r2SCAN meta-GGA gives the H_i–Sn_Ga complex in wurtzite GaN (defect charge 0, Cs point symmetry) a H-Sn bond distance at the defect in the 72-site cell with one k-point of 1.823 angstrom and a net spin magnetic moment of 0 μB.